Within HSE06 hybrid DFT, a neutral vacancy on the phosphorus sublattice (site 1 of 6) in ordered Ta0.125Nb0.875As0.25P0.75 in Cm, #8 (32-atom supercell) is found to have a density of states within about 0.4 eV of the Fermi level of 0.245 states/eV per atom.

Within DFT (PBEsol), Al substituting for Si in V5RuSi2 in P-4m2 (1 in 8) is found to have a density of states within about 0.4 eV of the Fermi level of 0.634 states/eV per atom.

W3B2 in P4/mbm, #127 was studied in SG4, where its density of states within about 0.4 eV of the Fermi level equals 0.435 states/eV per atom.

Within DFT (PBEsol), a neutral vacancy on the copper sublattice in Pt9Cu2Ga in P4/mmm, #123 (48-atom supercell) is found to have a density of states within about 0.4 eV of the Fermi level of 0.812 states/eV per atom.

PtNiCu3 in C2, #5 was studied in r2SCAN meta-GGA, where its density of states within about 0.4 eV of the Fermi level equals 0.873 states/eV per atom.

An aluminum atom occupying an indium lattice site in Ca2IrInN in P4/mmm, #123 (on 1 of 6 sublattice sites) was studied in HSE06 hybrid DFT, where its density of states within about 0.4 eV of the Fermi level equals 0.373 states/eV per atom.

Within r2SCAN meta-GGA, an iridium atom occupying a cobalt lattice site in B2 CoFe (on 1 of 16 sublattice sites) is found to have a density of states within about 0.4 eV of the Fermi level of 0.468 states/eV per atom, a spin polarisation near the Fermi level of -43.69 %, a net spin moment of the cell of 76.51 μB and a largest spin moment on one atom of 3.124 μB.

Within SG4, a tantalum atom occupying a titanium lattice site (site 1 of 4) in Ti5Mo3 in Pmm2, #25 (on 1 of 20 sublattice sites) is found to have a density of states within about 0.4 eV of the Fermi level of 1.434 states/eV per atom.

A neutral vacancy on the tantalum sublattice (next to 1 Al, 12 Cr and 3 Ta) in Ta3VCr7Al in P3m1, #156 (36-atom supercell) was studied in r2SCAN meta-GGA, where its density of states within about 0.4 eV of the Fermi level equals 0.850 states/eV per atom.

Within rMS-RPBEl, Zr3V2C5 in R-3m, #166 (remark: doubtful: the cell's symmetry or starting geometry may have kept it from a lower structure) is found to have a density of states within about 0.4 eV of the Fermi level of 0.360 states/eV per atom.

Ni7PtAl4 in Pm, #6 was studied in r2SCAN meta-GGA, where its density of states within about 0.4 eV of the Fermi level equals 0.577 states/eV per atom, its shear modulus (Hill average) equals 68.40 GPa, its Young's modulus (Hill average) equals 183.8 GPa, its energy of mixing from Pt2Al and Ni2Al in the Pnma structure equals -3.394 meV/atom, its Poisson's ratio (Hill average) equals 0.343 and its longitudinal speed of sound in a polycrystal equals 5.826 km/s.

Within BEEF-vdW, a neutral vacancy on the scandium sublattice in ScCo2In in P4/mmm, #123 (32-atom supercell) is found to have a density of states within about 0.4 eV of the Fermi level of 0.848 states/eV per atom.

A neutral Ar interstitial in SrZnGa in Imm2 (24-atom cell) was studied in r2SCAN meta-GGA, where its density of states within about 0.4 eV of the Fermi level equals 0.351 states/eV per atom.

Neutral hydrogen at an interstitial site in Pt7Ag in Fm-3m, #225 (32-atom supercell) was studied in TASK, where its density of states within about 0.4 eV of the Fermi level equals 1.032 states/eV per atom.

A magnesium atom occupying an indium lattice site in Pd2InSb in P-6m2, #187 (on 1 of 8 sublattice sites) was studied in HSE06 hybrid DFT, where its density of states within about 0.4 eV of the Fermi level equals 0.395 states/eV per atom.

titanium monoxide in P-62m, #189 was studied in r²SCAN+rVV10, where its density of states within about 0.4 eV of the Fermi level equals 0.177 states/eV per atom.

Within DFT (PBEsol), Nb2PdSi2 in P4/mbm is found to have a density of states within about 0.4 eV of the Fermi level of 0.549 states/eV per atom.

Within DFT-LDA, a cadmium atom occupying a cobalt lattice site in Heusler FeCo2Ga (on 1 of 16 sublattice sites) is found to have a density of states within about 0.4 eV of the Fermi level of 0.800 states/eV per atom, a spin polarisation near the Fermi level of -42.93 %, a net spin moment of the cell of 38.45 μB and a largest spin moment on one atom of 2.679 μB.

Within DFT (PBEsol), C15 TaCo2 is found to have a density of states within about 0.4 eV of the Fermi level of 1.406 states/eV per atom, a spin polarisation near the Fermi level of -11.35 % and a largest spin moment on one atom of 0.324 μB.

Within r²SCAN+SOC, Y substituting for Zr (next to 4 Al, 4 Pd and 4 Zr) in Zr3Pd2Al in P4/mmm (1 in 12) is found to have a density of states within about 0.4 eV of the Fermi level of 0.873 states/eV per atom.

Hf2Al in I4/mcm was studied in DFT (PBEsol), where its density of states within about 0.4 eV of the Fermi level equals 1.077 states/eV per atom.

Within r2SCAN meta-GGA, a zirconium atom occupying a hafnium lattice site (site 1 of 3) in Hf6TiN7 in I4/mmm, #139 (x_Zr = 8.33%) is found to have a density of states within about 0.4 eV of the Fermi level of 0.328 states/eV per atom.

HfTa2NbN4 in P3m1 was studied in HSE06 hybrid DFT, where its density of states within about 0.4 eV of the Fermi level equals 0.177 states/eV per atom.

A copper atom occupying a rhodium lattice site (next to 12 Rh) in YRh7 in Fm-3m, #225 (on 1 of 28 sublattice sites) was studied in SOGGA, where its density of states within about 0.4 eV of the Fermi level equals 0.995 states/eV per atom.

Within HISS, an yttrium atom occupying a scandium lattice site (next to 12 Ga) in Sc3Cu2Ga9 in Immm, #71 (x_Y = 16.7%) is found to have a density of states within about 0.4 eV of the Fermi level of 0.275 states/eV per atom.

Neutral carbon at an interstitial site in Y2HfN3 in P-3m1, #164 (24-atom supercell) was studied in r2SCAN meta-GGA, where its density of states within about 0.4 eV of the Fermi level equals 0.148 states/eV per atom.

Within DFT (PBEsol), a scandium atom occupying a titanium lattice site in Ca2TiIr3 in P63/mmc, #194 (on 1 of 6 sublattice sites) is found to have a density of states within about 0.4 eV of the Fermi level of 0.707 states/eV per atom.

Within DFT (PBEsol), Heusler Co2MnGa is found to have a density of states within about 0.4 eV of the Fermi level of 0.713 states/eV per atom, a spin polarisation near the Fermi level of 58.41 % and a largest spin moment on one atom of 2.574 μB. Experiment gives Co2MnGa (Fm-3m) an ordered moment of 3 μB (L21, for Mn).

Within HSE06 hybrid DFT, a mercury atom occupying a zinc lattice site (next to 4 Hf, 4 Y and 3 Zn) in Y2Hf3Zn2 in R3m, #160 (on 1 of 8 sublattice sites) is found to have a density of states within about 0.4 eV of the Fermi level of 0.548 states/eV per atom.

Within DFT (PBEsol), a molybdenum atom occupying a manganese lattice site in TiW2Mn in P4/nmm, #129 (x_Mo = 12.5%) is found to have a density of states within about 0.4 eV of the Fermi level of 0.606 states/eV per atom.

Ta5W3 in P4/mmm, #123 was studied in SCAN+rVV10, where its density of states within about 0.4 eV of the Fermi level equals 0.889 states/eV per atom.

Within r²SCAN+SOC, a neutral calcium antisite on the barium site in BaCa3Pd in Pm-3m, #221 (35-atom supercell) is found to have a density of states within about 0.4 eV of the Fermi level of 0.815 states/eV per atom.